First-principles data

trigonal B3InN4 (space group P3m1)
functional: SevenNet-l3i5 (machine-learned potential)
cell volume per atom: 8.0 Å³/atom

cubic perovskite O3SnTi
functional: MACE-MPA-0 (machine-learned potential)
formation enthalpy: -2.34 eV/atom